Computed values

We ran r2SCAN on Y4Pt (space group I4/m) and found that its N(E_F) with SOC is 0.56 per eV per atom and its SOC-corrected cohesive energy is 4.82 eV/atom.
We ran r2SCAN on monoclinic intermetallic TiTa2Nb6 (space group C2/m, monoclinic) and found that its N(E_F) with SOC is 1.37 per eV per atom and its SOC-corrected cohesive energy is 6.41 eV/atom.
When tetragonal intermetallic Mg6ZnSn (space group P4/mmm, tetragonal) is calculated with r2SCAN, the N(E_F) with SOC is 0.37 per eV per atom.
When tetragonal intermetallic BaSr2LaIr (space group P4/mmm, tetragonal) is calculated with r2SCAN, the N(E_F) with SOC is 0.61 per eV per atom.
We ran r2SCAN on tetragonal intermetallic Ca2ScAu4Ga3 (space group P-4m2, tetragonal) and found that its N(E_F) with SOC is 0.51 per eV per atom.
When tetragonal intermetallic Co2NiPt9 (space group P4/mmm, tetragonal) is calculated with r2SCAN, the N(E_F) with SOC is 1.06 per eV per atom and the SOC-corrected cohesive energy is 5.12 eV/atom.
We ran r²SCAN+rVV10 on monoclinic ordered SnTe0.2S0.8 (space group C2/m, monoclinic) and found that its N(E_F) with SOC is 0.002 per eV per atom.
When BaSb2 (space group P21/m) is calculated with r²SCAN+rVV10, the N(E_F) with SOC is 0.08 per eV per atom.